Within DFT-HSE06, MgCu2SiOTe3 in Cm, no. 8 is found to have a mean distance from the O site to its 4 nearest neighbours of 2.055 Å.

Within DFT-r2SCAN, Rh4As4SO3 in Cm, no. 8 is found to have a mean distance from the O site to its 4 nearest neighbours of 2.230 Å.